Simulation summary

Formula & System & Theory & Remark & Stable charge state at the a-InGaZnO4 VBM [e] & Charge state of lowest formation energy at the conduction band minimum of amorphous InGaZnO4 [e] \\
\hline
In-on-Si substitutional defect near the amorphous SiO2/amorphous InGaZnO4 heterointerface & interface 1, depth 1.4 Å into a-SiO2, 4 oxygen neighbors & HISS & one site in one model; shallow levels aren't counted & 1 & -1 \\